DFT results

Calculations on C on O's site next to Ge on Si's site in α-quartz SiO2 [P3221] (charge 0, C1 symmetry) with r2SCAN yield a bond length C-Si (at the defect) of 1.799 Å and a net spin moment of 2 μB.
Calculations on Al(N(CH$_3$)$_2$)2* + CuI* → Al(N(CH$_3$)$_2$)2I* + Cu* on the Al-terminated θ-CuAl$_2$(001) surface with rev-vdW-DF2 (remark: this method missed its lab check) yield an activation barrier from the separately adsorbed reactants of 0.51 eV.
Calculations on Cd on Ga's site in GaAl7N8 [Cm] (an ordered alloy) with HSE06 (remark: a lower state may be missing; not checked against measurements) yield a zero phonon line (electron capture at charge 0) of 4.27 eV, a relaxation energy (electron capture at charge 0) of 0.56 eV, a mean phonon energy (electron capture at charge 0) of 76 meV, a lower bound on the Huang Rhys factor (electron capture at charge 0) of 7.4, a classical barrier to nonradiative capture (electron capture at charge 0) of 6.14 eV and an emission peak if radiative (electron capture at charge 0) of 3.71 eV.
With ωB97M-V/C-PCM//B3LYP-D4, we obtain for the aqueous cleavage of the Ge-S bond of GeH2(OH)-SGeH3 (a cluster model of GeS2) by acid hydrolysis with H3O⁺ (3 further explicit waters, etchant at 1 mol/L, direct path with no adduct) (remark: this method missed its lab check; probably too high, as the hydronium must stay beside the bond) a Gibbs energy of the reactant complex relative to the separated reactants (25 °C) of 33.7 kJ/mol, a Gibbs energy of the transition state relative to the separated reactants (Ge-O forms, Ge-S breaks and 2 H transfers, 25 °C) of 103.0 kJ/mol and a Gibbs energy of the product complex relative to the separated reactants (25 °C) of 62.1 kJ/mol.
Calculations on the appearance of H⁺ from gaseous CHBrI under electron impact (co-products: CBrI + 2 e⁻) with CCSD(T)//ωB97X-D3(BJ) (remark: not checked against measurements) yield a thermochemical threshold energy at 0 K of 17.34 eV.
Calculations on the reaction N-H* + MoO2Cl2 → N-MoO2Cl* + HCl at a full inhibitor layer of 1,2,4-triazole (bound by triazole + NH2* → C2H2N3* + NH3; 3.4 per nm²), less one molecule per cell, on amorphous Si3N4 with 4.3 NH2 and 4.3 NH per nm² (1.16 nm² cell) with ωB97M-V//r2SCAN+rVV10 (remark: not checked against measurements; its edge-sharing tetrahedra may be unusually reactive; one patch of a glass that a learned potential made; the slab has a lower form) yield a transition-state energy (relative to the separated reactants) of 0.44 eV, an activation barrier (from the adsorbed state) of 2.02 eV, a reaction energy (from the separated reactants to the adsorbed products) of 0.19 eV and a reaction energy (from the separated reactants to the separated products) of 0.48 eV.
Calculations on a Ge substitutional on As ($\mathrm{Ge_{As}}$) in zinc-blende aluminum arsenide (charge -1, no free-carrier scattering, 1e20 defects/cm³) with HSE06 (partly with r2SCAN force constants) + T-matrix and Boltzmann transport (remark: the same calculation in r2SCAN missed its lab check on dopants that give free carriers; the defect's scattering is probably a little low; the change in the bonds probably reaches beyond the atoms calculated) yield a lattice thermal conductivity at 300 K (free paths limited by boundaries to 20 nm) of 8.78 W/(m K), a lattice thermal conductivity at 300 K (free paths limited by boundaries to 100 nm) of 23.6 W/(m K) and a lattice thermal conductivity at 300 K (free paths limited by boundaries to 1000 nm) of 55.5 W/(m K).
Calculations on the CH$_3$ adsorbate layer on the mixed Mo–N termination of β-Mo$_2$N(001) (1.08 nm² cell) with optB88-vdW//rev-vdW-DF2 (remark: not checked against measurements; the surface itself rearranges) yield a mean adsorption energy per adsorbate (negative if bound) (13.0 per nm²) of -1.23 eV.